C2H10As2N2O4 (C2/c) by r²SCAN+rVV10 => C11 33.7 GPa, C12 12.8 GPa, C13 12.7 GPa, C22 52.4 GPa, C23 11.6 GPa, C33 27.1 GPa
Mn₂Na₄O₅ (#70) by r²SCAN+U => C11 246 GPa, C12 32.0 GPa, C13 53.1 GPa, C22 143 GPa, C23 36.5 GPa, C33 180 GPa
IrScSi₂ (#62) by r2SCAN => C11 330 GPa, C12 95.6 GPa, C13 61.1 GPa, C22 285 GPa, C23 82.0 GPa, C33 355 GPa
MnBaSb₂ (#139) by r²SCAN+rVV10 => C11 88.7 GPa, C12 20.6 GPa, C13 26.0 GPa, C33 62.8 GPa, C44 29.8 GPa, C66 37.9 GPa
Ir₅RhLa₈ (#82) by r2SCAN => C16 -1.4 GPa
Pt₂Pd₆W (#12) by r2SCAN => C11 288 GPa, C12 183 GPa, C13 179 GPa, C22 303 GPa, C23 198 GPa, C33 294 GPa
Ni₂Ti₃VP₆O₂₄ (#1) by r²SCAN+U => C44 60.2 GPa, C55 57.9 GPa, C66 58.6 GPa, C14 7.4 GPa, C15 -4.8 GPa, C16 -1.3 GPa
K3MnO3Se (R3c) by r2SCAN => C11 49.7 GPa, C12 19.1 GPa, C13 19.9 GPa, C33 35.9 GPa, C44 14.2 GPa, C14 1.2 GPa
InAg₅Ca (#119) by r2SCAN => C11 104 GPa, C12 68.4 GPa, C13 54.2 GPa, C33 136 GPa, C44 13.1 GPa, C66 30.7 GPa
ZnIrNi₂ (#25) by r2SCAN => C11 383 GPa, C12 155 GPa, C13 186 GPa, C22 390 GPa, C23 137 GPa, C33 351 GPa
KPO₂NH (#148) by r2SCAN => C15 1.1 GPa
Pt₂Pd₂W (#12) by r2SCAN => C11 407 GPa, C12 232 GPa, C13 173 GPa, C22 368 GPa, C23 208 GPa, C33 370 GPa
rhodium diarsenide (#14) by r2SCAN => C11 273 GPa, C12 73.0 GPa, C13 81.3 GPa, C22 338 GPa, C23 69.1 GPa, C33 278 GPa
FeHfB₄ (#65) by r2SCAN => C11 622 GPa, C12 112 GPa, C13 80.2 GPa, C22 589 GPa, C23 92.6 GPa, C33 387 GPa
dolomite-type BaTi(BO3)2 (R-3) by r2SCAN => C15 -12.6 GPa
Pt3Si2 (Cmcm) by r2SCAN => C11 226 GPa, C12 176 GPa, C13 186 GPa, C22 322 GPa, C23 201 GPa, C33 369 GPa